DFT results

LDA run on wurtzite zinc(II) oxide (#186), H_O defect, site fraction 1/24 (remark: doubtful: it includes the strain energy of another functional's geometry) finished: energy of substitution = 4.6 eV
HSE06 run on Ba3SrNb2O9 (P-3m1), Cr substituting for Nb, 1 in 4 finished: energy of substitution = 5.5 eV
MS-PBEl run on tetragonal CuPdPtFe (#119), Ag_Pd defect, site fraction 1/8 (remark: doubtful: it includes the strain energy of another functional's geometry) finished: energy of substitution = 0.9 eV
r²SCAN+D3(BJ)-ATM+SOC run on monoclinic Al2Ga3As3Sb2 (#5), Se_As defect (next to 4 Al), site fraction 1/9 (remark: doubtful: it includes the strain energy of another functional's geometry) finished: energy of substitution = 0.5 eV
PET-OMat-S+D3(BJ) (machine-learned potential) run on monoclinic Cd2Si2PAs3 (#5), S_P defect, site fraction 1/4 finished: energy of substitution = -0.1 eV
r²SCAN+D4 run on orthorhombic Cd3MgTe4 (#38), Zn_Cd defect (site 1 of 2), site fraction 1/12 finished: energy of substitution = 0.0 eV
PET-OMat-S (machine-learned potential) run on monoclinic Zn8Pd4Y (#12), Mg_Zn defect (12-fold site), site fraction 1/16 finished: energy of substitution = -0.1 eV
SevenNet-l3i5 (machine-learned potential) run on cubic CoNbGe (#216), Zr_Nb defect, site fraction 1/8 finished: energy of substitution = -1.0 eV
r²SCAN+SOC run on monoclinic CaLa2CSn (#10), Si_Sn defect, site fraction 1/6 (remark: doubtful: it includes the strain energy of another functional's geometry) finished: energy of substitution = 1.2 eV
r2SCAN run on akimotoite (magnesium metasilicate), Hf_Mg defect, site fraction 1/14 finished: energy of substitution = 5.3 eV
BEEF-vdW run on Zr6Sn2O (P4/mnc), Hf substituting for Zr (13-fold site), 1 in 24 (remark: doubtful: it includes the strain energy of another functional's geometry) finished: energy of substitution = 0.3 eV
PBEsol run on L12-ordered Pt3Co, Au_Pt defect, site fraction 1/24 finished: energy of substitution = 0.6 eV
r²SCAN+rVV10 run on monoclinic CuPdHf6 (#12), Cd_Cu defect, site fraction 1/4 finished: energy of substitution = 0.4 eV
PBEsol run on D019 Co3Mo (#194), Pb_Co defect, site fraction 1/18 finished: energy of substitution = 3.1 eV
HSE06 run on TiCuAl2 (R-3m), Ni substituting for Cu (next to 6 Cu and 6 Ti), 1 in 8 finished: energy of substitution = -0.5 eV
r2SCAN run on rhombohedral AgAsO3 (#148), Cu_Ag defect, site fraction 1/8 finished: energy of substitution = 0.2 eV
optB88-vdW run on AlB2-type titanium diboride (#191), Cd_Ti defect, site fraction 1/8 (remark: doubtful: it includes the strain energy of another functional's geometry) finished: energy of substitution = 6.7 eV
r²SCAN+rVV10 run on monoclinic Pd4Pt3Hf (#12), Ta_Hf defect, site fraction 1/4 (remark: doubtful: it includes the strain energy of another functional's geometry) finished: energy of substitution = 1.2 eV
r²SCAN+D3(BJ) run on Rb2ZrBr6 (I4/m), K substituting for Rb, 1 in 8 finished: energy of substitution = 0.2 eV
SCAN+rVV10 run on trigonal Al3GaB2As6 (#156), C_As defect (site 6 of 6), site fraction 1/18 (remark: doubtful: it includes the strain energy of another functional's geometry) finished: energy of substitution = 1.3 eV
LDA run on trigonal Zn4Hg2S5Se (#156), In_Hg defect (site 1 of 2), site fraction 1/6 (remark: doubtful: it includes the strain energy of another functional's geometry) finished: energy of substitution = 0.2 eV
PET-OMat-S (machine-learned potential) run on monoclinic TiSi2C3 (#8), Ga_Si defect (site 1 of 4), site fraction 1/16 finished: energy of substitution = 1.7 eV
vdW-DF2 run on rocksalt indium(III) nitride (#225), Mg_In defect, site fraction 1/16 finished: energy of substitution = -1.8 eV
HSE06 run on Ir2ZnGa (Fm-3m), In substituting for Ga, 1 in 8 finished: energy of substitution = 1.2 eV